a single H adatom on the Zr(0001) surface was studied in PBEsol, where its adatom–Zr bond length (shortest) at the lowest-barrier diffusion transition state equals 2.04 Å, its adatom z coordinate at the saddle point of the easiest hop, with the clean surface's topmost atom at z = 0 equals 1.25 Å and its size of the adatom's Hirshfeld spin moment at the activated state of the easiest hop equals 0.00 μB.